Simulation summary

compound & symmetry & theory & resistivity–mean free path product along the worst axis [×10⁻¹⁶ Ω m²] \\
\hline
CoNiSi4 & R-3m & r2SCAN & 15.9 \\
Ti6ZnSe2 & P-62m & r2SCAN & 40.2 \\